DFT results

With HSE06 hybrid DFT, we obtain for a manganese-for-aluminum substitution in AlN (charge 0, spin 2, about C3v symmetry, nucleus: Al with 4 N at 1.89 to 1.90 Å, 4.35 Å from the atom with the most spin, mean of 3 alike) (remark: the isotropic part lacks core polarization) an isotropic ²⁷Al HFCC of 0.04 MHz and a b(²⁷Al) = (A_∥ − A_iso)/2 of 0.25 MHz.